DFT results

With r2SCAN+rVV10, we obtain for an unsupported 8-cation-layer ZrO2 (101) slab cleaved from the tetragonal P42/nmc phase (4 oxygen per 45 Å² of each face exchanged for 2 fluorine apiece, indices for lattice parameters 3.6, 3.6 and 5.2 Å) (remark: not checked against measurements; it may have no barrier to the lower form; only metastable) a surface stress along the cell's 7.19 Å edge (positive if tensile) of -3.10 N/m, a surface stress perpendicular to the cell's 7.19 Å edge (positive if tensile) of -1.29 N/m and a magnitude of the shear surface stress along the cell's 7.19 Å edge of 0.05 N/m.